DFT results

We ran DFT-r2SCAN on Bi1 F6 Mg1 in R3̄ and found that its formation enthalpy is -2.8 eV/atom.